Computed values

harmonic transition-state theory on rev-vdW-DF2 predicts that the dissociation of adsorbed CH3CH2I into adsorbed CH3CHI and H on Ir(111) with 1.9 preadsorbed Cp ligands per nm² (1.61 nm² cell) (remark: this method missed its lab check on clean surfaces' barriers; the layer has a lower arrangement that the search missed; further bonds break past the saddle) has a base-10 logarithm of the forward reaction rate constant in s⁻¹ at 200 °C of 2.1, a base-10 logarithm of the forward reaction rate constant in s⁻¹ at 300 °C of 3.8, a base-10 logarithm of the forward reaction rate constant in s⁻¹ at 400 °C of 5.0 and a common logarithm of the rate constant of the back reaction in s⁻¹ per site, at 300 °C and unit coverages of 2.4. harmonic transition-state theory on RPBE//rev-vdW-DF2 gives the reaction Ru(C2H5)Cp(CO)2* → Ru(CH3CH)Cp(CO)2* + H* on Ru(10-15) precovered with 8.9 O per nm² (1.69 nm² cell) (remark: the layer rearranges into a higher form than its reference, and a lower one may exist; the layer has a lower arrangement that the search missed; the search may have missed a lower arrangement of the layer; may be too fast, as any rise to the separated fragments isn't counted) a base-10 logarithm of the forward reaction rate constant in s⁻¹ at 200 °C of 2.6, a base-10 logarithm of the forward reaction rate constant in s⁻¹ at 300 °C of 4.4 and a base-10 logarithm of the forward reaction rate constant in s⁻¹ at 400 °C of 5.6. harmonic transition-state theory on RPBE//rev-vdW-DF2 gives the reaction Mo((CH3)3CN)2(N(CH3)2)2* → Mo(CH3C(CH2)(CH3)N)((CH3)3CN)(N(CH3)2)2* + H* on Mo(321) precovered with 3.0 N(CH3)2 per nm² (1.67 nm² cell) (remark: the program warned about an electronic state; an adsorbed state may be short-lived; may be too fast, as any rise to the separated fragments isn't counted; the reactant is unbound in this method, so this means little) a base-10 logarithm of the forward reaction rate constant in s⁻¹ at 200 °C of -56.2, a base-10 logarithm of the forward reaction rate constant in s⁻¹ at 300 °C of -45.4 and a base-10 logarithm of the forward reaction rate constant in s⁻¹ at 400 °C of -37.8. harmonic transition-state theory on r²SCAN+rVV10//rev-vdW-DF2 gives the elementary step SiH2Cl2* → SiH2Cl* + Cl* on the Si termination of NiSi2(111) at 15.6 nm⁻² Ni precoverage (1.15 nm² cell) (remark: the same calculation in rev-vdW-DF2 missed its lab check on clean surfaces' barriers; an adsorbed state may be short-lived; it may split as it lands) a base-10 logarithm of the forward reaction rate constant in s⁻¹ at 200 °C of 10.7, a base-10 logarithm of the forward reaction rate constant in s⁻¹ at 300 °C of 11.0 and a base-10 logarithm of the forward reaction rate constant in s⁻¹ at 400 °C of 11.2. harmonic transition-state theory on rev-vdW-DF2 gives the reaction SiH3CH3* → SiH2CH3* + H* on Si-terminated CoSi2(111) precovered with 3.6 CO per nm² (1.12 nm² cell) (remark: this method missed its lab check on clean surfaces' barriers) a base-10 logarithm of the forward reaction rate constant in s⁻¹ at 200 °C of 6.5, a base-10 logarithm of the forward reaction rate constant in s⁻¹ at 300 °C of 7.5, a base-10 logarithm of the forward reaction rate constant in s⁻¹ at 400 °C of 8.2 and a common logarithm of the rate constant of the back reaction in s⁻¹ per site, at 300 °C and unit coverages of 5.0. harmonic transition-state theory on r²SCAN+rVV10//rev-vdW-DF2 predicts that the reaction AlH(CH3)2* → AlH(CH3)* + CH3* on Al-terminated RuAl(100) precovered with 3.1 (Cp) per nm² (1.61 nm² cell) (remark: the same calculation in rev-vdW-DF2 missed its lab check on clean surfaces' barriers; an adsorbed state may be short-lived; no saddle, and the path may rise further) has a base-10 logarithm of the forward reaction rate constant in s⁻¹ at 200 °C of 5.9, a base-10 logarithm of the forward reaction rate constant in s⁻¹ at 300 °C of 6.8 and a base-10 logarithm of the forward reaction rate constant in s⁻¹ at 400 °C of 7.5. harmonic transition-state theory on rev-vdW-DF2 gives Cu(P(CH3)3)* → Cu* + P(CH3)3* on the Al/Cu-terminated θ-CuAl2(101) surface (remark: this method missed its lab check on barriers) a base-10 logarithm of the forward reaction rate constant in s⁻¹ at 200 °C of 5.2, a base-10 logarithm of the forward reaction rate constant in s⁻¹ at 300 °C of 6.4, a base-10 logarithm of the forward reaction rate constant in s⁻¹ at 400 °C of 7.3 and a common logarithm of the rate constant of the back reaction in s⁻¹ per site, at 300 °C and unit coverages of 8.9. harmonic transition-state theory on rev-vdW-DF2 gives the reaction Sc(N(CH3)2)3* → Sc(CH3NCH2)(N(CH3)2)2* + H* on Al/Sc-terminated Al3Sc(111) precovered with 15.3 Al per nm² (2.03 nm² cell) (remark: this method missed its lab check on clean surfaces' barriers; the surface itself rearranges; an adsorbed state may be short-lived; the barrier may be far too high, as the path may not begin at the reactant's lowest pose; only an estimate, as no saddle converged; may be too fast, as any rise to the separated fragments isn't counted) a base-10 logarithm of the forward reaction rate constant in s⁻¹ at 200 °C of 0.7, a base-10 logarithm of the forward reaction rate constant in s⁻¹ at 300 °C of 2.8 and a base-10 logarithm of the forward reaction rate constant in s⁻¹ at 400 °C of 4.3. harmonic transition-state theory on r²SCAN+rVV10//rev-vdW-DF2 gives the elementary step AlH(CH3)2Cl* + NiCl* → AlH(CH3)Cl* + Ni(CH3)Cl* on Al-terminated Ni2Al3(10-11) (remark: the same calculation in rev-vdW-DF2 missed its lab check on barriers) a log10 k_fwd (s⁻¹ per site, unit coverages) at 200 °C of 4.7, a log10 k_fwd (s⁻¹ per site, unit coverages) at 300 °C of 6.0, a log10 k_fwd (s⁻¹ per site, unit coverages) at 400 °C of 6.8 and a common logarithm of the rate constant of the back reaction in s⁻¹ per site, at 300 °C and unit coverages of 4.3. harmonic transition-state theory on optB88-vdW//rev-vdW-DF2 gives the reaction Rh(MeCp)* + H* → Rh* + MeCpH* on Rh(211) (MeCpH: 1-methylcyclopentadiene) (remark: the same calculation in rev-vdW-DF2 missed its lab check on barriers; an adsorbate's ring lies on the surface, and has nearly left its metal; the saddle is only one stage's, and another may be higher; the barrier may be too low, as DFT didn't follow the whole path; DFT didn't follow the whole path) a log10 k_fwd (s⁻¹ per site, unit coverages) at 200 °C of -3.8, a log10 k_fwd (s⁻¹ per site, unit coverages) at 300 °C of -1.1 and a log10 k_fwd (s⁻¹ per site, unit coverages) at 400 °C of 0.9. harmonic transition-state theory on optB88-vdW//rev-vdW-DF2 predicts that the reaction Al(EtCp)Cl2* → AlCl2* + (EtCp)* on Al-terminated NiAl(100) (remark: the same calculation in rev-vdW-DF2 missed its lab check on barriers; an adsorbate's ring lies on the surface, and has nearly left its metal) has a base-10 logarithm of the forward reaction rate constant in s⁻¹ at 200 °C of 12.3, a base-10 logarithm of the forward reaction rate constant in s⁻¹ at 300 °C of 12.4 and a base-10 logarithm of the forward reaction rate constant in s⁻¹ at 400 °C of 12.4. harmonic transition-state theory on r²SCAN+rVV10//rev-vdW-DF2 gives the reaction Al(N(CH3)2)3Cl* → Al(N(CH3)2)2Cl* + N(CH3)2* on Al/Cu-terminated η2-CuAl(001) (axes b < c < a) (remark: the same calculation in rev-vdW-DF2 missed its lab check on barriers; DFT didn't follow the whole path) a base-10 logarithm of the forward reaction rate constant in s⁻¹ at 200 °C of 3.4, a base-10 logarithm of the forward reaction rate constant in s⁻¹ at 300 °C of 5.2, a base-10 logarithm of the forward reaction rate constant in s⁻¹ at 400 °C of 6.4 and a common logarithm of the rate constant of the back reaction in s⁻¹ per site, at 300 °C and unit coverages of 4.4. harmonic transition-state theory on RPBE//rev-vdW-DF2 predicts that the reaction Al(CH3CH(CH2)CH3)* + H* → Al* + CH3CH(CH3)CH3* on Al-terminated D023-ZrAl3(110) has a log10 k_fwd (s⁻¹ per site, unit coverages) at 200 °C of -5.8, a log10 k_fwd (s⁻¹ per site, unit coverages) at 300 °C of -2.5, a log10 k_fwd (s⁻¹ per site, unit coverages) at 400 °C of -0.1 and a common logarithm of the rate constant of the back reaction in s⁻¹ per site, at 300 °C and unit coverages of -5.0. harmonic transition-state theory on RPBE//rev-vdW-DF2 predicts that the reaction MoCl4* → MoCl3* + Cl* on Si-terminated Mo3Si(110) precovered with 7.4 CH3 per nm² (1.35 nm² cell) (remark: the layer has a lower arrangement that the search missed; the layer rearranges into a higher form than its reference, and a lower one may exist; may be too fast, as any rise to the separated fragments isn't counted; the reactant is unbound in this method, so this means little) has a base-10 logarithm of the forward reaction rate constant in s⁻¹ at 200 °C of -31.7, a base-10 logarithm of the forward reaction rate constant in s⁻¹ at 300 °C of -24.6 and a base-10 logarithm of the forward reaction rate constant in s⁻¹ at 400 °C of -19.6. harmonic transition-state theory on optB88-vdW//rev-vdW-DF2 predicts that the reaction SiHCl3* → SiCl3* + H* on Si-terminated MnP-type RhSi(011) (axes b < a < c) precovered with 3.8 PF3 per nm² (1.58 nm² cell) (remark: the same calculation in rev-vdW-DF2 missed its lab check on clean surfaces' barriers; may be too fast, as any rise to the separated fragments isn't counted) has a base-10 logarithm of the forward reaction rate constant in s⁻¹ at 200 °C of 7.4, a base-10 logarithm of the forward reaction rate constant in s⁻¹ at 300 °C of 8.1, a base-10 logarithm of the forward reaction rate constant in s⁻¹ at 400 °C of 8.6 and a decadic logarithm of the reactive sticking coefficient at 300 °C in the absence of blocking by the layer of -3.3. harmonic transition-state theory on r²SCAN+rVV10//rev-vdW-DF2 gives the reaction Si2H6* → 2 SiH3* on Ni/Si-terminated NiSi(111) precovered with 0.6 iPr-dad per nm² (1.54 nm² cell, iPr-dad: 1,4-diisopropyl-1,4-diazabutadiene) (remark: the same calculation in rev-vdW-DF2 missed its lab check on clean surfaces' barriers; an adsorbed state may be short-lived) a base-10 logarithm of the forward reaction rate constant in s⁻¹ at 200 °C of 7.9, a base-10 logarithm of the forward reaction rate constant in s⁻¹ at 300 °C of 8.7 and a base-10 logarithm of the forward reaction rate constant in s⁻¹ at 400 °C of 9.3.